First-principles data

- NaYSn (P63/mmc): r2SCAN magnetic moment 0.00 Bohr magnetons per atom
- KSr2Ni2Ir4Ge2Si2As2 (I4/mmm): r2SCAN magnetic moment 0.00 Bohr magnetons per atom
- Mg$_{3}$CrN$_{4}$ (No. 121), Li$_{\mathrm{Mg}}$: the study of a defect (r2SCAN+rVV10, against HSE06's band edges, with one trapped carrier's self-interaction removed) defect formation energy at mid-gap under the most favorable growth conditions 1.37 eV, peak position of the acceptor luminescence band 1.59 eV
- Ce1 Hf1 N2 (R-3m): r2SCAN density 10.66 g/cm^3, energy relative to the most stable decomposition products -62 meV atom⁻¹, cohesive energy E$_{c}$ 6.85 eV atom⁻¹, DOS at E$_{F}$ 0.48 per eV per atom
- Pb$_{3}$Al$_{4}$O$_{9}$ (No. 35): HSE06 ΔE$_{f}$ -2.29 eV atom⁻¹
- 4Hb-tantalum(IV) selenide: r2SCAN+rVV10 maximum magnetic moment on an individual atom 0.33 μB, J$_{s}$ 0.00 T, absolute spin polarisation at the Fermi level 0.00 %, E(lowest non-FM order) − E(FM) -20 meV per magnetic atom
- CaAgTlIn (P21/m), (100) surface: the study of adsorption in HSE06+D4 (starting from r2SCAN's structures) E$_{ads}$(H) from HSE06+D4 -0.19 eV, energy of adsorption of CO from the D4-corrected HSE06 hybrid functional -0.83 eV, ΔΔE_ads(H − CO) with the D4-corrected HSE06 hybrid functional 0.64 eV
- Ir$_{2}$Si$_{2}$O$_{7}$ (No. 12): HSE06 calculated band gap 2.89 eV
- ScW$_{2}$Mo (No. 156), (11$\bar{2}$0) face: r2SCAN surface energy per unit area 2.73 J/m2
- Pb2V2O7 (C2/m), (010) surface: r2SCAN ionization potential (IP) 5.87 eV
- KMnS$_{2}$ (No. 122), (100) face: r2SCAN surface energy per unit area 0.49 J/m2
- Ti$_{2}$SnSb$_{3}$ (No. 42): r2SCAN calculated band gap 0.00 eV
- Cs$_{2}$BiInS$_{4}$ (No. 13), (121) face: r2SCAN+rVV10 surface energy per unit area 0.28 J/m2
- TaNi2Se3 (P21/m): r2SCAN+rVV10 cell volume per atom 19.2 Å³ per atom
- Pt$_{2}$Hf$_{7}$N$_{6}$ (No. 164), (0001) face: r2SCAN ΔE_F* (r2SCAN) 0.23 eV
- Ba$_{2}$CaMoO$_{6}$ (No. 87), (001) face, against: GaAs: band alignment (HSE06, as a correction to r2SCAN+rVV10) (remark: from the mean of two faces 1.1 eV apart; about 1.1 eV more on a face of like energy) hole barrier height Φ$_{h}$ from GaAs (HSE06, most stable facet) 0.53 eV